| Compound | Space group | Case | Functional | Remark | Net p spin on the atom (in its PAW sphere) [electrons] |
|---|---|---|---|---|---|
| baddeleyite-type HfO2 | - | interstitial copper, charge 0, spin 1/2, about C1 symmetry, nucleus: O with 4 Hf at 2.09 to 2.30 Å and 1 Cu at 2.20 Å, 2.2 Å from the atom with the most spin | HSE06 | this charge is never the stable one | 0.047 |
| beta-Si3N4 | P63/m | C on Si's site next to a vacancy of Si, charge 0, spin 1, about C1 symmetry, nucleus: N with 2 Si at 1.63 to 1.64 Å, 2.97 Å from the atom with the most spin | HSE06 | the ground state is unsure | 0.059 |
| AlN | - | carbon-vacancy pair (C_{N}–V_{N}), charge -1, spin 1/2, about Cs symmetry, nucleus: N with 4 Al at 1.87 to 1.90 Å, 1.9 Å from the atom with the most spin, mean of 2 alike | HSE06 | - | 0.018 |
| InGaZnO4 | P2/m | oxygen interstitial, Ga and Zn ordered in rows, charge -1, spin 1/2, about Cs symmetry, nucleus: O with 1 Ga at 1.96 Å and 3 In at 2.12 to 2.34 Å, 4.45 Å from the atom with the most spin | HSE06 | this charge is never the stable one; the state is in doubt | 0.053 |
| alpha-Al2O3 | R-3c | vacancy of Al next to interstitial H, charge 0, spin 1, about C1 symmetry, nucleus: O with 3 Al at 1.87 to 1.96 Å, 2.98 Å from the atom with the most spin | HSE06 | the ground state is unsure | 0.636 |
| BN | F-43m | interstitial hydrogen, charge 0, spin 1/2, about C3v symmetry, nucleus: N with 1 H at 1.05 Å and 3 B at 1.52 Å, 2.36 Å from the atom with the most spin | HSE06 | - | 0.126 |
| monoclinic ZrO2 | P2_1/c | interstitial nitrogen, charge +2, spin 1/2, about C1 symmetry, nucleus: O with 1 N at 1.35 Å and 3 Zr at 2.24 to 2.46 Å, 1.35 Å from the atom with the most spin | HSE06 | - | 0.105 |
| α-quartz SiO2 | P3221 | Mg on Si's site next to N on O's site, charge -1, spin 1, about C1 symmetry, nucleus: O with 1 Si at 1.56 Å and 1 Mg at 1.86 Å, 2.91 Å from the atom with the most spin | HSE06 | - | 0.015 |
| wurtzite ZnO | P63mc | Cu on Zn's site next to F on O's site, charge +1, spin 1/2, about Cs symmetry, nucleus: O with 1 Cu at 1.90 Å and 3 Zn at 1.99 to 2.00 Å, 1.9 Å from the atom with the most spin | HSE06 | - | 0.083 |
| wurtzite GaN | P63mc | Ge on Ga's site next to a vacancy of Ga, charge 0, spin 1, about C1 symmetry, nucleus: N with 3 Ga at 1.92 to 1.93 Å, with the most spin | HSE06 | - | 0.540 |
| sinoite (Si2N2O) | - | nitrogen vacancy, charge 0, spin 1/2, about C1 symmetry, nucleus: N with 3 Si at 1.71 to 1.73 Å, 1.72 Å from the atom with the most spin | HSE06 | a lower, rearranged state exists; the state is in doubt | 0.020 |
| anatase TiO2 | I41/amd | Fe on Ti's site, charge -1, spin 5/2, about D2d symmetry, nucleus: O with 2 Ti at 1.88 to 1.95 Å and 1 Fe at 1.98 Å, 1.98 Å from the atom with the most spin, mean of 4 alike | HSE06 | - | 0.071 |